Calculated properties

| compound | symmetry | case | method | remark | result |
|---|---|---|---|---|---|
| Ag | Fm-3m | Cl migration by the interstitial mechanism | r²SCAN | not checked against measurements | 3D migration energy barrier E_m without zero-point correction 0.29 eV; zero-point-corrected energy barrier to three-dimensional migration 0.28 eV |
| zirconium boride | P6/mmm, #191 | Cl_{i} migration | PBEsol on rescaled r²SCAN geometries | not checked against measurements | 3D migration energy barrier E_m without zero-point correction 1.02 eV; activation energy for three-dimensional migration including r2SCAN zero-point energy 0.99 eV |
| IrAl | Pm-3m, #221 | Br_{i} migration | r²SCAN+rVV10 on rescaled r²SCAN geometries | not checked against measurements; the real crystal is probably full of vacancies, unlike this ideal one; the small cell strains the interstitial, raising its energy; the small cell strains the saddle, raising its energy; the path seems to pass a lower site, so the real barrier is higher | 3D migration energy barrier E_m without zero-point correction 1.06 eV; activation energy for three-dimensional migration including r2SCAN zero-point energy 1.05 eV |
| Al3Sc | Pm-3m | Br migration by the interstitial mechanism, at rest Br takes a site of Al and pushes that atom out | r²SCAN | not checked against measurements; the small cell strains the saddle, raising its energy | 3D migration energy barrier E_m without zero-point correction 1.51 eV; zero-point-corrected energy barrier to three-dimensional migration 1.52 eV |
| W2C | P-31m | O migration by the interstitial mechanism | r²SCAN | not checked against measurements | 3D migration energy barrier E_m without zero-point correction 2.03 eV; zero-point-corrected energy barrier to three-dimensional migration 2.02 eV |
| Ni3Al | Pm-3m | Br migration by the interstitial mechanism, on the way Br takes a site of Ni and pushes that atom out | r²SCAN+rVV10 on rescaled r²SCAN geometries | not checked against measurements; run without spin, though r2SCAN would give the crystal moments; the small cell strains the interstitial, raising its energy; the small cell strains the saddle, raising its energy | 3D migration energy barrier E_m without zero-point correction 0.79 eV; activation energy for three-dimensional migration including r2SCAN zero-point energy 0.77 eV |
| nickel monosilicide | Pnma, #62 | C_{i} migration | r²SCAN | not checked against measurements; one hop wasn't confirmed by a DFT saddle, so a barrier may be higher; reaching this path from the most stable site may cost more | 3D migration energy barrier E_m without zero-point correction 1.15 eV; zero-point-corrected energy barrier to three-dimensional migration 1.10 eV |
| dipalladium silicide | P-62m, #189 | He_{i} migration | RPBE on rescaled r²SCAN geometries | not checked against measurements | 3D migration energy barrier E_m without zero-point correction 1.98 eV; activation energy for three-dimensional migration including r2SCAN zero-point energy 1.97 eV |
| Ta4N3 | I4/mmm, #139 | H_{i} migration | PBEsol on rescaled r²SCAN geometries | not checked against measurements | 3D migration energy barrier E_m without zero-point correction 3.49 eV; activation energy for three-dimensional migration including r2SCAN zero-point energy 3.62 eV |
| hafnium metal | P6_3/mmc, #194 | Cl_{i} migration | r²SCAN | not checked against measurements | 3D migration energy barrier E_m without zero-point correction 2.21 eV; zero-point-corrected energy barrier to three-dimensional migration 2.18 eV |
| Ti2CN | I4_1/amd, #141 | O_{i} migration, at rest O takes a site of N and pushes that atom out | RPBE on rescaled r²SCAN geometries | not checked against measurements; the lowest interstitial has a host atom off its site, which may take a high barrier to reach; in the undisturbed crystal it would dissolve less, bind to vacancies much more strongly and perhaps move faster; reaching this path from the most stable site may cost more | 3D migration energy barrier E_m without zero-point correction 1.95 eV; activation energy for three-dimensional migration including r2SCAN zero-point energy 1.96 eV |
| MoSi2 | I4/mmm | P migration by the interstitial mechanism, on the way P takes a site of Si and pushes that atom out | r²SCAN | not checked against measurements | 3D migration energy barrier E_m without zero-point correction 1.42 eV; zero-point-corrected energy barrier to three-dimensional migration 1.40 eV |